First-principles data

Q: What does r²SCAN+rVV10 give for Rb2CoCrSe4 (space group Fddd)?
A: The main component V_zz of the EFG tensor at Se is -10.3 ×10²¹ V/m² and the EFG asymmetry (Se) is 0.04.

Task: estimate the DFT (r2SCAN) result for Y3Pt4Si2 (space group C2/m).
Answer: formation energy per atom -1.3 eV atom⁻¹